Calculated properties

Q: What does r2SCAN+rVV10 give for EtSH adsorbed on graphite(0001) (non-dissociative adsorption, θ = 0.77 nm⁻²)?
A: The deformation energy of the surface is 0.00 eV, the deformation energy of the adsorbate is 0.00 eV, the interaction energy of the deformed adsorbate and surface is -0.36 eV and the nonlocal dispersion term of the adsorption energy is -0.25 eV.

Q: What does HSE06+rVV10 on r2SCAN+rVV10 geometries give for one Sc atom on free-standing monolayer 1H-MoTe2 with two Te vacancies, one in each face and as close as they can be (remark: not checked against measurements; leaving the opening costs more; at its deepest site the atom has taken the place of one Mo, which it pushed off)?
A: The barrier to pass through the sheet from its deepest site is 1.46 eV.

Task: estimate the RPBE result for S impurity at the Ru(0001)/Ti(0001) CSL interface (interfacial solute density of one atom per 1.01 nm², 16:13 surface cells in coincidence at 13.9°, titanium layer strained by 2.2% and 2.2%) (remark: the same calculation in r2SCAN missed its lab check; an idealized interface, with no sites tried inside the Ti; the conductor would break within itself first).
Answer: Rice-Wang change in the work of separation per solute atom (negative if embrittling) (solute on the Ti fracture surface) -2.81 eV

Task: estimate the HSE06-D3(BJ) on r2SCAN+rVV10 geometries result for one Si atom on free-standing graphene with a divacancy rebuilt as three pentagons and three heptagons (remark: r2SCAN+rVV10 missed the one such barrier measured; bonds of the sheet break open; partly strain, at r2SCAN+rVV10's lattice constant).
Answer: barrier to pass through the sheet from where it lands 3.54 eV, energy relative to the free atom (at the transition state for passing through) 0.14 eV and energy relative to an adatom on the pristine sheet (at the transition state for passing through) 0.68 eV

Task: estimate the PBE0-D3(BJ)/SMD//B3LYP-D4 with no outer waters result for the aqueous conversion of [Cu(C6H4O2)2]³⁻ (roughly seesaw, singlet, ligand bound by 4 phenolic O) to [Cu(C6H4O2)2]³⁻ (T-shaped, singlet, ligand bound by 3 phenolic O) (ligand, in any protonation state: catecholate) (remark: not checked against measurements).
Answer: standard Gibbs energy change at 25 °C -2.9 kJ/mol

Q: What does harmonic transition-state theory on optB88-vdW//rev-vdW-DF2 give for the reaction Mo(CH2CHCH2)Cp(CO)2* → Mo(CH2CHCH2)Cp(CO)* + CO* on Mo(110) precovered with 11.4 H per nm² (1.75 nm² of surface per periodic cell) (remark: the same calculation in rev-vdW-DF2 missed its lab check on clean surfaces' barriers; an adsorbed state may be short-lived; the barrier may be far too high, as the top wasn't joined to the reactant; no saddle, as the path falls straight to the products; may be too fast, as any rise to the separated fragments isn't counted)?
A: The log10 of the forward rate constant in s⁻¹ (200 °C) is 7.3, the log10 of the forward rate constant in s⁻¹ (300 °C) is 8.4 and the log10 of the forward rate constant in s⁻¹ (400 °C) is 9.2.

Task: estimate the r2SCAN molecular dynamics result for the recoil ejection of O from the surface of bare bixbyite Y2O3(111) (kick 25° from the outward normal at a random open azimuth to the outermost O, which has 3 O-Y bonds to the surface, 1.94 nm² cell at 0 K, single trajectory after a 12.43 eV recoil).
Answer: force pulling the O back (at 52.48 fs) 0.60 eV/Å and force pulling the O back (at 64.73 fs) 0.42 eV/Å

Q: What does harmonic transition-state theory on rev-vdW-DF2 give for the dissociation of adsorbed WOF4 into adsorbed WOF3 and F on W-covered, Si-terminated tetragonal WSi2(112) (18.5 W nm⁻²) (1.24 nm² of surface per periodic cell) (remark: this method missed its lab check on clean surfaces' barriers; the layer is metastable; only an estimate, as no saddle converged; may be too fast, as any rise to the separated fragments isn't counted)?
A: The log10 of the reaction probability per collision from the gas (300 °C) is 0.0.

Task: estimate the r2SCAN+rVV10 result for zinc blende GaN with Sr on 8.33% of the cation sites and Si on 8.33% of the cation sites (stress-free, one quasi-random Ga40Sr4Si4N48 cell).
Answer: effective coordination number of Ga 3.9, mean bond length of Ga 1.951 Å, effective coordination number of Si 3.9, mean bond length of Si 1.783 Å, effective coordination number of Sr 4.0 and mean bond length of Sr 2.355 Å

Q: What does r2SCAN ΔSCF on HSE06 geometries give for an In atom (bonded to 5 O at 2.08 to 2.19 Å; 2.3 Å from the defect's centre; 1.3 Å into the amorphous In2O3 from the interface) at an O vacancy (charge +2; 2.6 Å into the amorphous In2O3 from the interface) in a stack of a-HfO2-coated a-In2O3 (remark: atoms' shifts narrowly missed their lab check; one small model of the interface; includes a wider rearrangement of the stack)?
A: The core-level In 3d binding-energy shift (relative to the mean line inside the amorphous In2O3 without the defect) is 0.40 eV.

Task: estimate the DFT-HSE06 result for a Si vacancy in HfSiO4 (hafnium silicate) (I4_1/amd, tetragonal) (charge +2, spin 2, about Cs symmetry, nucleus: O with 1 O at 1.32 Å and 1 Hf at 2.27 Å, 6.44 Å from the atom with the most spin) (remark: a lower, rearranged state exists; the state is in doubt).
Answer: principal ¹⁷O hyperfine value (smallest in size) 9.83 MHz, principal ¹⁷O hyperfine value (middle in size) 11.9 MHz, principal ¹⁷O hyperfine value (largest in size) -60.4 MHz and core-polarization part of the isotropic ¹⁷O hyperfine coupling 19.9 MHz

Q: What does r2SCAN+rVV10 give for one H2 molecule in non-crystalline GeO2 (solute at rest in its lowest-energy site in one amorphous cell, centred 2.89 Å from the nearest atom of the solute-free host, minimum solute–host separation r(H–O) = 2.75 Å) (remark: a learned potential made the glass)?
A: The Bader charge of the molecule is 0.01 e, the bond length in the molecule is 0.748 Å, the largest displacement of an atom of the glass is 0.07 Å and the strain energy of the glass is 0.00 eV.

Q: What does DFT-PBEsol give for polar orthorhombic (Pca21) ZrO2 ((011) film at +1% biaxial strain, uniform polarization reversal through the tetragonal structure) (remark: the same calculation in r2SCAN+rVV10 missed its lab check; real films switch at far lower fields)?
A: The intrinsic coercive field from the path's steepest slope (forward) is 10.6 MV/cm and the intrinsic coercive field from the path's steepest slope (backward) is 10.4 MV/cm.

Task: estimate the r2SCAN+rVV10 result for the etch step (*O)2SiF2 + HF(g) + NH3(g) → (*O)SiF3 + *OH + NH3(g) (HF breaking the Si-O back bond, with NH3 as the proton's relay) on α-quartz SiO2(0001) with 9.7 geminal silanols per nm² (1.44 nm² cell) (remark: the saddle covers only a later part of the step).
Answer: lower bound on the transition state's imaginary frequency 292 cm-1

Task: estimate the HSE06+rVV10 on r2SCAN+rVV10 geometries result for single Ru atom on freestanding 1T-SnS2 monolayer with one S vacancy in the top S layer (remark: not checked against measurements; a lower state that displaces an atom of the sheet isn't counted).
Answer: barrier to pass through the sheet from its deepest site 2.66 eV

Task: estimate the PBEsol ΔSCF on r2SCAN geometries result for Cd on Ga's site next to Ge on Ga's site in wurtzite GaN (P63mc) (charge 0, atom: Cd with 4 N at 2.17 to 2.22 Å, part of the defect) (remark: such values missed their lab check, which had only other elements).
Answer: core-level Cd 3d binding-energy shift (relative to Cd on Ga's site at charge -1) 0.46 eV

Q: What does G0W0@ωB97X-D3(BJ)//ωB97X-D3(BJ) give for gaseous Y(iPr-fmd) (name: (N,N'-diisopropylformamidinato)yttrium) (remark: not checked against measurements)?
A: The binding energy of occupied level 13 (counted from the highest, with levels of like energy grouped) is 14.9 eV, the binding energy of occupied level 14 (counted from the highest, with levels of like energy grouped) is 15.4 eV, the binding energy of occupied level 15 (counted from the highest, with levels of like energy grouped) is 16.8 eV, the binding energy of occupied level 16 (counted from the highest, with levels of like energy grouped) is 18.9 eV, the binding energy of occupied level 17 (counted from the highest, with levels of like energy grouped) is 19.0 eV and the binding energy of occupied level 18 (counted from the highest, with levels of like energy grouped) is 20.4 eV.

Task: estimate the LAK on r2SCAN geometries result for an O atom (bonded to 3 Ga; 3.42 Å from the defect) at an O vacancy (charge +2; the missing O was bonded to 2 Ga and 1 Zn; nearest metals Ga at 2.0 Å, Ga at 2.1 Å, Zn at 2.5 Å, Ga at 3.6 Å and Zn at 3.7 Å) in amorphous ternary oxide containing gallium and zinc in a mole ratio of 5 to 1 (remark: such values missed their lab check; a learned potential made the glass).
Answer: quadrupole coupling C_Q of ¹⁷O 4.33 MHz

Task: estimate the HSE06 on r2SCAN geometries result for an O atom (bonded to 2 Ga and 1 Zn; 3.09 Å from the defect) at an O vacancy holding one H (charge +1; as H on metal; the missing O was bonded to 1 Ga and 3 Zn; nearest metals Zn at 1.9 Å, Zn at 1.9 Å, Ga at 2.0 Å, Zn at 2.4 Å and Zn at 3.7 Å) in amorphous ternary oxide containing gallium and zinc in a mole ratio of 1 to 1 (remark: such values missed their lab check; a learned potential made the glass).
Answer: quadrupole coupling C_Q of ¹⁷O 6.55 MHz

Task: estimate the PBEsol ΔSCF on r2SCAN+rVV10 geometries result for a surface N atom (bonded to 2 Al, and to Ti of the adsorbate; 0.3 Å above the adsorbate-free surface's top heavy atom) beside the adsorbed product of the step TiCl4 → TiCl3* + Cl* on clean (10-10) surface of AlN (θ = 1.08 nm⁻²) (remark: its lab check passed, but had no case like this; the product may have lower forms).
Answer: core-level N 1s binding energy (from the vacuum level of the adsorbate-free surface, calibrated to one measured line) 401.66 eV and core-level N 1s binding-energy shift (relative to the substrate's own line) 0.30 eV

Q: What does PBE0-D3(BJ)/SMD//B3LYP-D4 give for Si–N bond cleavage in the silicon nitride cluster model Si(OH)3-NH2 by F⁻ with NH4⁺ in aqueous solution (+3 explicit H2O, [etchant] = 1 mol/L, preassociated, alternative path 2 (not the lowest), associative) (remark: this method missed its lab check; ωB97M-V's Si-N barriers are far below those from measured etch rates)?
A: The Gibbs energy barrier at 25 °C (largest rise from the reactants or any minimum reached first) is 41.0 kJ/mol.

Q: What does DFT-HSE06 give for a Si dangling bond (backed by two Si and one Ge, a model of the Pb1 centre) with added F near the interface of SiO2 on strained Si0.75Ge0.25(001), lattice-matched in-plane to Si (1.0 Å deep in Si0.75Ge0.25, measured from interface 1) (remark: one site in one model; the site was built around H, so may be tight; a lower structure may be missing; not checked against measurements)?
A: The passivation reaction energy (negative if exothermic) exchanging atoms with F2 molecules (Fermi level at mid-gap of Si0.75Ge0.25) is -4.58 eV and the passivation reaction energy (negative if exothermic) from HF, releasing 1/2 H2 (Fermi level at mid-gap of Si0.75Ge0.25) is -1.67 eV.

Q: What does r2SCAN+rVV10 give for one CO molecule in amorphous GeS2 (at one cell's lowest site, centred 3.73 Å from the nearest atom of the undisturbed glass, closest contact O to S 3.42 Å, at rest) (remark: a learned potential made the glass)?
A: The harmonic wavenumber of the guest with the glass held still (highest mode) is 2180 cm-1, the harmonic wavenumber of the guest with the glass held still (2nd highest mode) is 100 cm-1, the harmonic wavenumber of the guest with the glass held still (3rd highest mode) is 90 cm-1, the harmonic wavenumber of the guest with the glass held still (4th highest mode) is 60 cm-1 and the harmonic wavenumber of the guest with the glass held still (5th highest mode) is 60 cm-1.

Task: estimate the PBEsol on HSE06 geometries result for the Au–Cr complex (Au_Si–Cr_i) in diamond cubic silicon (Fd-3m, cubic) (charge 0, spin 3/2, about C3v symmetry, nucleus: Si with 4 Si at 2.32 to 2.36 Å, 6.0 Å from the atom with the most spin, mean of 3 alike) (remark: may be spin-contaminated; sensitive to the k-mesh).
Answer: net spin on the atom (in its Voronoi cell) -0.009 electrons